Simulation summary

PBEsol on r2SCAN geometries gives one impact of a neutral 5 eV F atom on fluorinated monoclinic HfO2(-111), with 18.3 F per nm² (incident along the normal, aimed at a point 0.1 Å from the highest Hf atom, on a line that passes 0.54 Å from F 1.8 Å above the top and 0.10 Å from Hf at the top, slab at 0 K) (remark: not checked against measurements; one trajectory, not a mean) a permanent energy change from the F impact (relaxed slab with the F and any ejected species at rest, vs. untouched slab and free projectile) of -1.30 eV.

PBEsol on r2SCAN geometries gives one impact of a neutral 25 eV Ar atom on Si(100)-(2×1), with one OH and one H on each dimer, and every OH on the same side of the row, after 3.4 exchanges per nm² of OH for Cl (incident along the normal, on a line that passes 1.39 Å from Cl 1.9 Å above the top and 1.74 Å from Si 0.1 Å below the top, slab at 0 K) (remark: not checked against measurements; a longer run might end differently; one trajectory, not a mean) a net energy change of the relaxed slab plus any departed species at rest, relative to the pristine slab and the free projectile of 2.15 eV.